| crystal | space group | case | method | remark | result |
|---|---|---|---|---|---|
| N2/hydroxylated m-HfO2(-111), OH density 2.3 nm⁻² terminal and 2.3 nm⁻² bridging | - | adsorbed without dissociation, 0.76/nm² | HSE06-D3//r²SCAN+rVV10 | not checked against measurements | adsorption energy, negative when adsorption is favourable -0.36 eV |
| cubic scandium oxide | Ia-3 | P interstitial | r²SCAN with HSE06 band edges | a lower state may be missing; the guest may have taken a host atom's site | zero-phonon energy for hole capture at a centre of charge -3 4.06 eV; lattice relaxation energy for hole capture by the -3 charge state 1.04 eV; 300 K emission peak width (FWHM) for capture of a VBM hole by the -3 charge state 0.64 eV |